Simulation summary

sX-LDA run on CaMgSbI, Ag substituting for Ca in a sheet, 1 in 8 (remark: doubtful) finished: total spin magnetic moment of the cell = 0.000 μB, largest local magnetic moment (spin contribution) = 0.000 μB
optB86b-vdW run on NaAg2AsO4 (space group I-42m), Si(As), sublattice concentration 1/4 (remark: doubtful: the moment doesn't fit the electron count, so bands are partly filled on this k-mesh) finished: total spin magnetic moment of the cell = 0.795 μB, largest local magnetic moment (spin contribution) = 0.070 μB
PBEsol+SOC run on monoclinic YNbO4, Sc(Nb), sublattice concentration 1/4 finished: total spin magnetic moment of the cell = 1.999 μB, largest local magnetic moment (spin contribution) = 0.525 μB, largest magnitude of the atomic orbital moment μL = 0.005 μB
DFT-r2SCAN run on K4H3F (space group Pm-3m), O(F), sublattice concentration 1/4 finished: total spin magnetic moment of the cell = 0.999 μB, largest local magnetic moment (spin contribution) = 0.588 μB
DFT (LDA) run on SrBi2Al2O7 (space group R32), V(Bi)⁰, 48-atom simulation cell finished: total spin magnetic moment of the cell = 2.999 μB, largest local magnetic moment (spin contribution) = 0.606 μB
GAM run on Ba2LaRuO6 (space group P-1), Lu(Ba), sublattice concentration 1/6 (remark: not the ground state) finished: total spin magnetic moment of the cell = 7.999 μB
DFT (LDA) run on InGa5As4Sb2 (space group P3m1), As(Ga)⁰ (site 2 of 5), 36-atom simulation cell (remark: doubtful) finished: total spin magnetic moment of the cell = 0.104 μB, largest local magnetic moment (spin contribution) = 0.035 μB
DFT-r2SCAN run on TlMo2O2Cl7 (space group P-1), Tl(Mo)⁰ (5-fold site), 24-atom simulation cell finished: total spin magnetic moment of the cell = 1 μB, largest local magnetic moment (spin contribution) = 0.680 μB